First-principles data

Formula	System	Theory	Remark	Result
a free-standing (111) film of 8 cation layers cut from polar orthorhombic (Pca21) Hf0.5Zr0.5O2	polar axis c, Hf and Zr in alternate planes, with 1 × (OH⁻ added on the positive face and H⁺ added on the negative face) per 45 Å² cell	r2SCAN+rVV10	not checked against measurements; sensitive to the arrangement of H; the k-mesh can miss a band edge	ionization potential E$_{vac}$ − E$_{VBM}$ at the positively polarized surface 6.58 eV; ionization energy of the negative polar surface 5.78 eV; electron affinity E$_{vac}$ − E$_C$ on the side with positive bound polarization charge 2.68 eV; electron affinity (negative polarization face) 1.88 eV; theoretical E$_g$ (counting any surface states) 3.90 eV
a free-standing (010) film of 6 cation layers cut from non-polar orthorhombic (Pbcn) ZrO2	indexed on a 5.0 × 5.6 × 5.2 Å cell, bare	HSE06 on r2SCAN+rVV10 geometries	not checked against measurements; the Pbcn crystal isn't quite a minimum; the film left that phase as it relaxed, and what it became depends on the search; the k-mesh can miss a band edge	ionisation energy (mean of both faces) 8.27 eV; electron affinity averaged over both surfaces 3.30 eV; theoretical E$_g$ (counting any surface states) 4.97 eV
substrate-free HfO$_2$ film with a thickness of 2 cation layers, cut parallel to the (111) plane of the polar Pca21 crystal	c is the polar axis, 4 O per 45 Å² exchanged for F on each surface (2 F per O), faces assigned from the as-cleaved polarization	one-shot HSE06 on r2SCAN+rVV10 orbitals and geometries	not checked against measurements; the film left that phase as it relaxed, and what it became depends on the search; the phase may yet survive in DFT; the k-mesh can miss a band edge	ionization potential E$_{vac}$ − E$_{VBM}$ at the positively polarized surface 9.44 eV; ionization energy of the negative polar surface 9.70 eV; electron affinity E$_{vac}$ − E$_C$ on the side with positive bound polarization charge 2.95 eV; electron affinity (negative polarization face) 3.21 eV; theoretical E$_g$ (counting any surface states) 6.49 eV